harmonic transition-state theory on optB88-vdW//rev-vdW-DF2 predicts that the reaction CH3CH(CH2)OH* → CH3C(CH2)OH* + H* on Mo(110) (remark: the same calculation in rev-vdW-DF2 missed its lab check on barriers) has a log10 of the forward rate constant in s⁻¹ at 200 °C of 10.4, a log10 of the forward rate constant in s⁻¹ at 300 °C of 10.8, a log10 of the forward rate constant in s⁻¹ at 400 °C of 11.1 and a lg(k_rev/s⁻¹) at 300 °C, site-normalised, unit coverages of 5.6. harmonic transition-state theory on r2SCAN+rVV10//rev-vdW-DF2 predicts that the bond scission of adsorbed SiCl2CH3 that gives SiClCH3* and Cl* on tungsten (110) (remark: the same calculation in rev-vdW-DF2 missed its lab check on barriers; further bonds break past the saddle) has a log10 of the forward rate constant in s⁻¹ at 200 °C of 12.2, a log10 of the forward rate constant in s⁻¹ at 300 °C of 12.3, a log10 of the forward rate constant in s⁻¹ at 400 °C of 12.4 and a lg(k_rev/s⁻¹) at 300 °C, site-normalised, unit coverages of 7.2. harmonic transition-state theory on rev-vdW-DF2 predicts that the reaction C2H5* + O* → CH3CH* + OH* on Rh(111) (remark: this method missed its lab check on barriers) has a log10(kf/s⁻¹) at 200 °C, per site at unit coverages of 0.5, a log10(kf/s⁻¹) at 300 °C, per site at unit coverages of 2.7, a log10(kf/s⁻¹) at 400 °C, per site at unit coverages of 4.2 and a lg(k_rev/s⁻¹) at 300 °C, site-normalised, unit coverages of 1.7. harmonic transition-state theory on rev-vdW-DF2 gives the bond scission of adsorbed CHCHCHCHCCHC that gives CCHCHCHCCHC* and H* on ruthenium (10-11) (remark: this method missed its lab check on barriers) a log10 of the forward rate constant in s⁻¹ at 200 °C of 12.1, a log10 of the forward rate constant in s⁻¹ at 300 °C of 12.4, a log10 of the forward rate constant in s⁻¹ at 400 °C of 12.6 and a lg(k_rev/s⁻¹) at 300 °C, site-normalised, unit coverages of 5.6. harmonic transition-state theory on rev-vdW-DF2 predicts that the bond scission of adsorbed CH2CH(CH2)O that gives CH2CH(CH)O* and H* on iridium (211) (remark: this method missed its lab check on barriers) has a log10 of the forward rate constant in s⁻¹ at 200 °C of 5.6, a log10 of the forward rate constant in s⁻¹ at 300 °C of 6.8, a log10 of the forward rate constant in s⁻¹ at 400 °C of 7.7 and a lg(k_rev/s⁻¹) at 300 °C, site-normalised, unit coverages of 2.7. harmonic transition-state theory on optB88-vdW//rev-vdW-DF2 gives the CH3NH* ⟶ CH3N* + H* dissociation on the mixed Ru/Si-terminated (110) facet of RuSi (CsCl type) (remark: the same calculation in rev-vdW-DF2 missed its lab check on barriers) a log10 of the forward rate constant in s⁻¹ at 200 °C of 3.8, a log10 of the forward rate constant in s⁻¹ at 300 °C of 5.4, a log10 of the forward rate constant in s⁻¹ at 400 °C of 6.6 and a lg(k_rev/s⁻¹) at 300 °C, site-normalised, unit coverages of 2.9. harmonic transition-state theory on RPBE//rev-vdW-DF2 gives the splitting of surface-bound SiF3N(CH3)2 into surface-bound SiF2N(CH3)2 and one fluorine adatom on the molybdenum/silicon-terminated (110) face of tetragonal MoSi2 (remark: DFT didn't follow the whole path; the reactant is unbound in this method, so this means little) a log10 of the forward rate constant in s⁻¹ at 200 °C of 5.7, a log10 of the forward rate constant in s⁻¹ at 300 °C of 6.8 and a log10 of the forward rate constant in s⁻¹ at 400 °C of 7.6.